Computed values

formula  case  method  remark  result
centrosymmetric orthorhombic (Pbcn) HfO$_2$ with Y dopants on 3.12% and Ta dopants on 3.12% of the metal sites  zero pressure, one Hf$_{30}$YTaO$_{64}$ SQS  r2SCAN+rVV10  -  V per cation 36.53 Å3
the aqueous equilibrium [In(H2O)6]³⁺ + CH5N ⇌ [In(CH5N)(H2O)5]³⁺ + H2O  ligand, in any protonation state: methylamine  ωB97M-V/SMD//B3LYP-D4 with 12 explicit outer waters plus a DLPNO-CCSD(T) correction found without them  the same calculation in ωB97M-V/SMD missed its lab check; the method's mean absolute error on like measurements is 2.3 log units  log10 of the association constant at 25 °C 5.9